Simulation summary

The reaction O-H* + BCl3 → O-BCl2* + HCl on non-crystalline SiO2 with 4.1 surface OH groups per square nanometer (1.45 nm² cell) was studied in optB88-vdW//r²SCAN+rVV10 (remark: not checked against measurements; one patch of a glass that a learned potential made; the slab has a lower form), where its reaction energy with the products still adsorbed, referenced to the separated reactants equals -0.88 eV, its reaction energy from the separated reactants to the separated products equals -0.50 eV and its product desorption energy equals 0.38 eV.
Within HSE06, Sn_Ga-F_i in InGaZnO4 in P2/m (with its cations ordered, in its lowest form at each charge) (remark: the supercell may bias an open shell's anisotropy; not checked against measurements) is found to have a minimum principal component of the elastic dipole tensor, charge state +1, Fermi level at the valence band maximum (positive for expansion) of 18.9 eV, an intermediate principal value of the force dipole tensor (elastic dipole, positive for dilation of the crystal) in the +1 charge state, EF at the valence band top of 20.2 eV and a P_max(q = +1, EF = E_VBM), largest eigenvalue of the elastic dipole tensor (positive = expansion) of 23.4 eV.